Computed values

Ba2TaSnO6 [Fm-3m, #225] by LDA → calculated energy band gap 0.00 eV